Calculated properties

We ran rev-vdW-DF2 on CH3CH2OH adsorbed on Mo(110) precovered with 2.3 (EtCp) per nm² (1.75 nm² cell) and found that its net Bader charge on the adsorbate is -0.08 e, its work function change on adsorption is 0.00 eV and its highest harmonic wavenumber of the adsorbate is 3278 cm-1.